HfTi$_2$Sr$_3$O$_9$ (P4/mmm, no. 123), +2.25% biaxial strain parallel to (001)
functional: PET-OMat-S (machine-learned potential)
atomic volume: 13.4 Å^3/atom